DFT results

With r2SCAN+U, we obtain for MnHf(AsO$_4$)$_2$ (I$\bar{4}$m2, No. 119) an rms displacement of Mn along c at 298 K of 0.075 Å, a root mean square atomic displacement (Mn, ⊥ c, 298 K) of 0.076 Å, an rms displacement of Hf along c at 298 K of 0.054 Å, a root mean square atomic displacement (Hf, ⊥ c, 298 K) of 0.061 Å, an rms displacement of As along c at 298 K of 0.052 Å and a root mean square atomic displacement (As, ⊥ c, 298 K) of 0.065 Å.
With r2SCAN+rVV10, we obtain for CsTlY$_2$S$_4$ (P$\bar{6}$m2, No. 187) an rms displacement of S along c at 298 K of 0.094 Å and a root mean square atomic displacement (S, ⊥ c, 298 K) of 0.094 Å.
Calculations on Cu$_2$InGaS$_4$ (I$\bar{4}$2m, No. 121) with r²SCAN yield an rms displacement of S along c at 298 K of 0.091 Å and a root mean square atomic displacement (S, ⊥ c, 298 K) of 0.095 Å.
With r2SCAN+rVV10, we obtain for BI$_3$ (P6$_3$/m, No. 176) an rms displacement of B along c at 298 K of 0.182 Å, a root mean square atomic displacement (B, ⊥ c, 298 K) of 0.170 Å, an rms displacement of I along c at 298 K of 0.234 Å and a root mean square atomic displacement (I, ⊥ c, 298 K) of 0.187 Å.
Calculations on ThGeO$_4$ (I4$_1$/amd, No. 141) with r²SCAN yield an rms displacement of Th along c at 298 K of 0.057 Å, a root mean square atomic displacement (Th, ⊥ c, 298 K) of 0.065 Å, an rms displacement of Ge along c at 298 K of 0.053 Å, a root mean square atomic displacement (Ge, ⊥ c, 298 K) of 0.069 Å, an rms displacement of O along c at 298 K of 0.076 Å and a root mean square atomic displacement (O, ⊥ c, 298 K) of 0.098 Å.
With r2SCAN+rVV10, we obtain for Cr$_3$MoSe$_8$ (Pm, No. 6) a r.m.s. amplitude of vibration of chromium parallel to the a axis at 298 K of 0.079 Å, a root mean square displacement (RMSD) of Cr along the crystallographic b axis at 298 K of 0.081 Å, an rms displacement of Cr along c at 298 K of 0.087 Å, a r.m.s. amplitude of vibration of molybdenum parallel to the a axis at 298 K of 0.072 Å, a root mean square displacement (RMSD) of Mo along the crystallographic b axis at 298 K of 0.073 Å and an rms displacement of Mo along c at 298 K of 0.084 Å.
Calculations on MgRu2O6 (P42/mnm) with r²SCAN yield an rms displacement of Mg along c at 298 K of 0.061 Å, a root mean square atomic displacement (Mg, ⊥ c, 298 K) of 0.075 Å, an rms displacement of Ru along c at 298 K of 0.047 Å, a root mean square atomic displacement (Ru, ⊥ c, 298 K) of 0.054 Å, an rms displacement of O along c at 298 K of 0.065 Å and a root mean square atomic displacement (O, ⊥ c, 298 K) of 0.075 Å.
Calculations on ZrSiTe (P4/nmm, No. 129) with r2SCAN+rVV10 yield an rms displacement of Zr along c at 298 K of 0.076 Å, a root mean square atomic displacement (Zr, ⊥ c, 298 K) of 0.065 Å, an rms displacement of Si along c at 298 K of 0.080 Å, a root mean square atomic displacement (Si, ⊥ c, 298 K) of 0.076 Å, an rms displacement of Te along c at 298 K of 0.089 Å and a root mean square atomic displacement (Te, ⊥ c, 298 K) of 0.072 Å.